First-principles data

| formula | space group | system | functional | remark | result |
|---|---|---|---|---|---|
| a-InGaO (In:Ga = 1:5) | - | Ga atom (bonded to 4 O; 3.80 Å from the defect) at an O vacancy (charge +2; the missing O was bonded to 1 In and 2 Ga; nearest metals Ga at 2.1 Å, Ga at 2.3 Å, In at 2.4 Å, Ga at 3.1 Å and Ga at 3.2 Å) | r²SCAN | such values missed their lab check; a learned potential made the glass; includes a lasting rearrangement of the glass | nuclear quadrupole coupling constant C_Q of ⁷¹Ga -23.1 MHz; quadrupole asymmetry parameter η 0.57 |
| reaction Si3H8* → SiH3SiH2* + SiH3* on Ni/Si-terminated NiSi(111) precovered with 1.9 dmap per nm² | - | 1.54 nm² cell, dmap: 1-dimethylamino-2-propoxide | r2SCAN+rVV10//rev-vdW-DF2 | the same calculation in rev-vdW-DF2 missed its lab check on clean surfaces' barriers; an adsorbed state may be short-lived; it may split as it lands; the layer has a lower arrangement that the search missed; getting through the layer probably has a higher barrier; only an estimate, as no saddle converged | activation energy from the adsorbed reactant 0.28 eV |
| TiSi2 | Cmcm | vacancy-mediated migration of niobium, replacing titanium, paired with a titanium vacancy, axes a < c < b, rich limits from the pure elements or spontaneous vacancy formation, competing compounds not considered | optB86b-vdW on r2SCAN geometries | the same calculation in r2SCAN missed its lab check; an upper bound; diffusion in real samples may be far faster | activation energy for diffusion including vacancy formation in the titanium-rich limit 7.98 eV; activation energy for diffusion including vacancy formation in the silicon-rich limit 6.28 eV |
| (-111)-oriented monoclinic HfO2 with a hydroxylated surface holding 2.3 terminal OH, 2.3 bridged OH and 2.3 H2O per square nanometre | - | C atom (bonded to 3 H and C; one of 4 alike) of intact adsorbed Hf(NEtMe)4, at a coverage of 0.76/nm² | r2SCAN ΔSCF on r2SCAN+rVV10 geometries | not checked against measurements; at best metastable, as a reacted form is lower; a bond of the surface opens | C 1s CLS (ref.: C bonded to 3 H and 1 C in gaseous Hf(NMeEt)4) -0.49 eV; ΔEIS(C 1s) vs. C bonded to 3 H and C in gaseous Hf(NEtMe)4 0.24 eV; ΔEFS for C 1s relative to C bonded to 3 H and C in gaseous Hf(NEtMe)4 -0.73 eV |